r2SCAN run on amorphous InGaZnO4 of low density (4.75 g/cm³), Ga atom (neighbours O at 1.79, 1.82, 1.83 and 1.96 Å; nearest metal Zn at 3.17 Å; 2.59 Å from the defect) at interstitial H (charge +1; as a hydroxyl; nearest metals Zn at 2.5 Å, In at 2.6 Å, Ga at 2.6 Å, Zn at 2.6 Å and Zn at 2.8 Å) (remark: such values missed their lab check; a learned potential made the glass; includes a lasting rearrangement of the glass) finished: quadrupole coupling C_Q of ⁷¹Ga = 23.1 MHz, field-gradient asymmetry η = 0.76